Simulation summary

Q: What does PET-MAD-S 1.6 (machine-learned potential) give for the Y-Ag-Pd-Bi compound YAgPd4Bi2 (space group P4/mmm, no. 123)?
A: The energy of mixing ΔE_mix (reference states: YPd2Bi and AgPd2Bi, both in space group P4/mmm) is -11.26 meV/atom.